Q: What does DFT-HSE06 give for Ga<sub>4</sub>SiC<sub>4</sub> (No. 186)?
A: The volume is 12 Å^3/atom.

Q: What does DFT-r2SCAN give for magnesium titanium carbide (Mg<sub>2</sub>Ti<sub>5</sub>C<sub>3</sub>) (No. 166)?
A: The D<sub>calc</sub> is 3.73 g/cm³, the E<sub>compound</sub> − E<sub>competing</sub> phases is 32 meV per atom, the cohesive energy of the solid is 5.61 eV atom⁻¹ and the DOS at E<sub>F</sub> is 0.48 per eV per atom.

Q: What does r2SCAN+U give for Cu<sub>20</sub>O<sub>40</sub>As<sub>7</sub>P (No. 1)?
A: The volume is 11 Å^3/atom.

Q: What does DFT-r2SCAN give for the Ti-Al compound Ti<sub>63</sub>Al (No. 42)?
A: The G-modulus is 53 GPa and the Young's modulus of elasticity is 138 GPa.

Q: What does DFT-PBEsol give for thulium tantalum vanadium carbide (Tm<sub>7</sub>Ta<sub>8</sub>VC<sub>16</sub>) (No. 2)?
A: The volume is 12 Å^3/atom.

Q: What does DFT-r2SCAN give for the Ta-Co-Al compound TaCo<sub>2</sub>Al<sub>5</sub> (No. 139)?
A: The volume is 13 Å^3/atom.

Q: What does r2SCAN+rVV10 give for barium bismuth oxide (Ba<sub>4</sub>Bi<sub>2</sub>O) (No. 107)?
A: The G-modulus is 20 GPa and the Young's modulus of elasticity is 50 GPa.

Q: What does r2SCAN+rVV10 give for SbTe2 (P-3m1)?
A: The surface energy for the energetically favored orientation and termination is 0.19 J m⁻² and the work function of the most stable termination of the lowest-energy surface is 4.38 eV.

Task: estimate the DFT-r2SCAN result for yttrium gallium sulfide (Y<sub>9</sub>Ga<sub>5</sub>S<sub>21</sub>) (No. 146).
Answer: D<sub>calc</sub> 4.07 g/cm³, E<sub>compound</sub> − E<sub>competing</sub> phases 28 meV per atom and cohesive energy of the solid 5.05 eV atom⁻¹

Task: estimate the r2SCAN+U result for a neutral Fe vacancy in FeSnF6 (P-1) (Fe-rich).
Answer: ΔE<sub>f</sub> 3.7 eV

Task: estimate the DFT-r2SCAN result for the La-Ag-Bi compound LaAg<sub>2</sub>Bi<sub>2</sub> (No. 63).
Answer: G-modulus 27 GPa and Young's modulus of elasticity 70 GPa

Task: estimate the G0W0 from r2SCAN result for MgSbF<sub>5</sub> (No. 15).
Answer: quasi-particle gap from single-shot GW 8.08 eV

Q: What does RPBE give for palladium boride (Pd<sub>13</sub>B<sub>2</sub>) (No. 2) (remark: −0.22 eV on another face)?
A: The relative adsorption energy E<sub>ad</sub>(H) − E<sub>ad</sub>(OH) at the RPBE level is -0.01 eV.

Task: estimate the r2SCAN+rVV10 result for the (001) facet of zirconium tin selenide (ZrSnSe<sub>4</sub>) (No. 44).
Answer: surface energy γ 0.2 J m⁻²

Q: What does DFT-r2SCAN give for the (103) Ga<sub>2</sub>MgSiAs<sub>4</sub> surface (No. 121)?
A: The surface energy γ is 0.8 J m⁻².

Q: What does DFT-r2SCAN give for interstitial C in SrSiO3 (P-1)?
A: The change in cell volume induced by one extra carbon atom is 13.0 Å3 and the ΔM<sub>tot</sub> of the cell on adding one C atom is 2 μ_B.

Q: What does DFT-HSE06 give for lithium niobium oxide (Li<sub>5</sub>Nb<sub>6</sub>O<sub>18</sub>) (No. 1)?
A: The E<sub>form</sub> is -2.6 eV atom⁻¹.

Task: estimate the r2SCAN+rVV10 result for the (010) surface of K2SrCdSb2 (Pmc21).
Answer: ionization potential 2.0 eV

Task: estimate the HSE06 with spin-orbit coupling result for beryllium hafnium telluride (BeHfTe) (No. 63).
Answer: calculated VBM–CBM gap 0.0 eV

Task: estimate the DFT-r2SCAN result for ordered CdTe<sub>0.2</sub>S<sub>0.8</sub> (No. 119).
Answer: E<sub>form</sub> -0.7 eV atom⁻¹

Q: What does r2SCAN+rVV10 give for CuCrAs2S6 (C2) (remark: the magnetic order is undecided)?
A: The largest atomic magnetic moment is 2.73 μ_B, the magnetisation μ<sub>0M</sub> is 0.00 T and the FM stabilisation energy against the most favourable competing order is 0.0 meV per magnetic atom.

Task: estimate the the study of adsorption in HSE06+D4 (starting from r2SCAN's structures) result for the (111) facet of calcium iridium boride (CaIr<sub>2</sub>B<sub>2</sub>) (No. 70).
Answer: hydrogen adsorption energy E<sub>ads</sub> at the HSE06-D4 level -1.29 eV, sulfur adsorption energy E<sub>ads</sub> at the HSE06-D4 level -2.52 eV and difference in adsorption energies ΔE<sub>ads</sub>(H) − ΔE<sub>ads</sub>(S) from D4-corrected HSE06 1.23 eV

Task: estimate the DFT-HSE06 result for CdGe<sub>2</sub>O<sub>5</sub> (No. 2).
Answer: magnetic moment 0.0 μB/atom

Q: What does r2SCAN+rVV10 give for the Li-Sr-Al compound Li<sub>6</sub>Sr<sub>2</sub>Al (No. 12)?
A: The Wulff shape elongation is 1.01, the flatness of the Wulff polyhedron is 1.056, the surface area fraction of the dominant form on the equilibrium crystal shape is 18 %, the weighted surface energy of the Wulff shape is 0.56 J m⁻², the formation energy ΔE<sub>f</sub> for a 5 nm crystallite is 0.074 eV atom⁻¹ and the sphericity (Wulff construction) is 0.96.

Q: What does DFT-r2SCAN give for In<sub>3</sub>AsSe<sub>6</sub> (No. 2)?
A: The r2SCAN electronic dielectric constant is 8.67.

Task: estimate the r2SCAN+rVV10 result for PN<sub>9</sub>S (No. 14).
Answer: G-modulus 6 GPa and Young's modulus of elasticity 14 GPa

Q: What does r2SCAN+U give for Cu3Co3Te2O12 (R-3)?
A: The G-modulus is 69 GPa and the Young's modulus of elasticity is 182 GPa.

Q: What does r2SCAN+rVV10 give for tin tungsten oxide (Sn<sub>2</sub>WO<sub>5</sub>) (No. 14)?
A: The magnetic moment is 0.0 μB/atom.

Q: What does DFT-r2SCAN give for Sn<sub>5</sub>SbTe<sub>4</sub> (No. 139)?
A: The incompressibility is 44 GPa.

Q: What does DFT-r2SCAN give for Mn3Cu3Ga2 (R3m)?
A: The largest atomic magnetic moment is 3.79 μ_B, the magnetisation μ<sub>0M</sub> is 0.44 T, the spin polarization ratio at the Fermi energy (absolute value) is 1 % and the FM stabilisation energy against the most favourable competing order is -160 meV per magnetic atom.

Q: What does PET-MAD, on structures that it relaxed and DFT didn't give for the (111) Cr23C6-type Co<sub>23</sub>B<sub>6</sub> surface (remark: on (111), with the saddle 0.78 eV below the gas)?
A: The N<sub>2</sub> dissociation barrier starting from the gas-phase molecule, with energies and relaxed structures from a machine-learned interatomic potential is 0.00 eV.

Task: estimate the DFT-r2SCAN result for the (112) facet of Ta-Co-Be compound Ta<sub>4</sub>CoBe (No. 124) (nonmagnetic calculation).
Answer: surface energy γ 3.0 J m⁻²